First-principles data

Q: What does PBE give for a (001) slab of TiC (titanium carbide) (approximately 13 Å thick, with Hf on the outermost Ti sites)?
A: The electronic DOS in a window of about ±0.2 eV centered on the Fermi energy is 0.176 states/eV per atom.

Q: What does AM05 give for the (001) surface of rock-salt ScN in Fm-3m (15.7 Å film) (remark: doubtful: the result may have an error that comes from the set-up or the analysis)?
A: The electronic DOS in a window of about ±0.2 eV centered on the Fermi energy is 0.137 states/eV per atom.

Task: estimate the PBE result for the (111) face of Li3As (lithium arsenide) in Pm-3m (d_slab = 9.1 Å).
Answer: electronic DOS in a window of about ±0.2 eV centered on the Fermi energy 0.401 states/eV per atom

Q: What does r2SCAN give for Mo5As4 in I4/m?
A: The electronic DOS in a window of about ±0.2 eV centered on the Fermi energy is 0.418 states/eV per atom.

Task: estimate the PBE result for a (110) slab of TiAl (titanium aluminide) (thickness ≈ 8 Å, indexed as {100} in the underlying cubic cell, Pt substituted for the outermost Al).
Answer: electronic DOS in a window of about ±0.2 eV centered on the Fermi energy 1.127 states/eV per atom, spin polarization ratio near the Fermi energy -3.16 % and maximum local spin moment 0.696 μ_B

Q: What does PBE give for the (010) surface of Ti2GaSi in Pmc21 (15.3 Å film)?
A: The electronic DOS in a window of about ±0.2 eV centered on the Fermi energy is 0.943 states/eV per atom.

Task: estimate the rev-vdW-DF2 result for the (010) face of W3Ge2Si4 in Fmm2 (d_slab = 13.9 Å).
Answer: electronic DOS in a window of about ±0.2 eV centered on the Fermi energy 0.562 states/eV per atom

Q: What does PBE give for the (100) face of Ni2BaP2 in I4/mmm (d_slab = 7.9 Å)?
A: The electronic DOS in a window of about ±0.2 eV centered on the Fermi energy is 0.841 states/eV per atom.